## calcium pyroniobate in #36
PBEsol results
remark: doubtful
mean electron mass: 1.34 electron masses

## Rh3Pd3Zn3InGa2 in #35
PBEsol results
volume: 14 Å³ per atom